Calculated properties

* V_O–2F complex near the a-Al2O3/β-Ga2O3(-201) interface, 0.7 Å from interface 2 on the amorphous Al2O3 side: r2SCAN (remark: one site in one model; includes a wider rearrangement of the stack; not checked against measurements) E_B (positive = exothermic binding) from 2 atomic F, same charge +1 on both sides of the reaction 9.14 eV, E_B (positive = exothermic binding) from 2 atomic F, same charge 0 on both sides of the reaction 11.76 eV, binding energy (positive if bound) relative to 2 free F atoms (Fermi level at the CBM of β-Ga2O3) 11.76 eV
* V_N–2F complex near the Al2SiO5/GaN(0001) interface, at a depth of 1.5 Å in GaN, measured from interface 1 between its Ga face (0001) and Al2SiO5: HSE06 (remark: one site in one model; the defect moves or rebonds away from this site; includes a wider rearrangement of the stack; not checked against measurements) binding energy w.r.t. 2 gas-phase F atoms (positive when bound), Fermi level at the valence band edge of GaN 3.87 eV, binding energy of 2 F atoms with respect to free atoms, positive for bound, Fermi level at the middle of the GaN band gap 7.08 eV
* an O vacancy with added 2 F near the interface of HfO2/SiO2 on Si(001), 0.1 Å into the amorphous SiO2 from interface 1, the upper (001) face of Si against SiO2: HSE06 (remark: one site in one model; not checked against measurements) E_B (positive = exothermic binding) from 2 atomic F, same charge 0 on both sides of the reaction 9.30 eV, energy released on binding 2 free F atoms, E_F = E_VBM of Si 9.30 eV, binding energy vs. 2 free F atoms (bound if > 0), Fermi energy at the centre of the Si gap 9.30 eV, E_b relative to 2 isolated F atoms (E_b > 0 if bound), E_F at the conduction band minimum of Si 9.30 eV